Calculated properties

Task: estimate the HISS result for CsP₂H₃O₆ (P1̄).
Answer: calculated largest spacing between adjacent energy levels near the Fermi level 7.859 eV and calculated energy gap between occupied and unoccupied states 7.859 eV

Task: estimate the PBEsol result for a neutral vacancy on the niobium sublattice in Na₃NbS₂Se₂ (Fmm2) (supercell of 32 atoms) (remark: doubtful).
Answer: calculated largest spacing between adjacent energy levels near the Fermi level 0.526 eV

Task: estimate the DD-r2SCANH result for tellurium at the chlorine position (site 1 of 2) in CuGaCl₂I₂ (P1) (1/12 substitution) (remark: doubtful).
Answer: calculated largest spacing between adjacent energy levels near the Fermi level 2.796 eV

Q: What does B3LYP give for gallium at the indium position (site 1 of 3) in In₆AlSb₇ (I4̄m2) (1/12 substitution)?
A: The calculated largest spacing between adjacent energy levels near the Fermi level is 0.609 eV and the calculated energy gap between occupied and unoccupied states is 0.609 eV.

Q: What does HSE06 give for a neutral germanium interstitial in Ge₅Si₇ (P2) (supercell of 48 atoms)?
A: The calculated largest spacing between adjacent energy levels near the Fermi level is 0.687 eV and the calculated energy gap between occupied and unoccupied states is 0.000 eV.

Task: estimate the GW (G0W0@r2SCAN) result for chlorine at the oxygen position (2-fold site) in ordered Ba₁.₅Ca₀.₅GeO₄ (P3̄m1) (1/16 substitution) (remark: doubtful).
Answer: calculated largest spacing between adjacent energy levels near the Fermi level 2.601 eV

Task: estimate the HSE12s result for a neutral chlorine antisite on the bromine site in Cs₂RuCl₂Br₄ (I4/mmm) (supercell of 36 atoms) (remark: doubtful).
Answer: calculated largest spacing between adjacent energy levels near the Fermi level 1.946 eV and calculated energy gap between occupied and unoccupied states 1.946 eV

Task: estimate the r2SCAN+D3(BJ)-ATM result for a neutral tin antisite on the zinc site (6-fold site) in ordered Zn₂Sn₀.₅Ge₀.₅O₄ (C2/m) (supercell of 28 atoms).
Answer: calculated largest spacing between adjacent energy levels near the Fermi level 0.759 eV and calculated energy gap between occupied and unoccupied states 0.550 eV

Task: estimate the HSE06 result for a neutral vacancy on the indium sublattice (site 1 of 3) in ordered In₀.₃₇₅Ga₀.₅Al₀.₁₂₅N (P3m1) (supercell of 48 atoms) (remark: doubtful).
Answer: calculated largest spacing between adjacent energy levels near the Fermi level 0.375 eV and calculated energy gap between occupied and unoccupied states 0.375 eV

Q: What does HSE06 give for a neutral vacancy on the oxygen sublattice (site 4 of 4) in La₃CuO₆ (Cmc2₁) (supercell of 40 atoms) (remark: doubtful)?
A: The calculated largest spacing between adjacent energy levels near the Fermi level is 1.977 eV.

Q: What does RS-DDH give for a neutral sulfur antisite on the tellurium site (site 1 of 2) in ordered LiInS₀.₅Te₁.₅ (C2) (supercell of 32 atoms)?
A: The calculated largest spacing between adjacent energy levels near the Fermi level is 2.436 eV and the calculated energy gap between occupied and unoccupied states is 2.436 eV.

Q: What does rMS-RPBEl give for aluminum at the germanium position in germania (I4̄) (1/12 substitution)?
A: The calculated largest spacing between adjacent energy levels near the Fermi level is 3.309 eV and the calculated energy gap between occupied and unoccupied states is 0.716 eV.
As measured, undoped GeO2 (rutile, P42/mnm) has a band gap of 4.6 eV.

Task: estimate the HSE06 result for a neutral As-on-Se antisite in LiSeAsS (Pm) (48-atom cell).
Answer: calculated largest spacing between adjacent energy levels near the Fermi level 0.459 eV and calculated energy gap between occupied and unoccupied states 0.000 eV

Q: What does HSE06 give for Cl substituting for Se in NaSe (P63/mmc) (1 in 16)?
A: The calculated largest spacing between adjacent energy levels near the Fermi level is 0.708 eV, the calculated energy gap between occupied and unoccupied states is 0.643 eV, the net μ_spin per cell is 1 Bohr magnetons and the highest spin moment of any atom is 0.460 Bohr magnetons.

Task: estimate the r2SCANh result for 8H-ZnS (P63mc).
Answer: calculated largest spacing between adjacent energy levels near the Fermi level 3.396 eV and calculated energy gap between occupied and unoccupied states 3.396 eV
Experiment gives it a band gap of 3.83 eV (8H).

Task: estimate the HSE06 result for a neutral scandium antisite on the zinc site (site 1 of 2) in ScZn₂BiO₆ (R3) (supercell of 40 atoms).
Answer: calculated largest spacing between adjacent energy levels near the Fermi level 2.611 eV, calculated energy gap between occupied and unoccupied states 0.952 eV, net μ_spin per cell 1 Bohr magnetons and highest spin moment of any atom 0.183 Bohr magnetons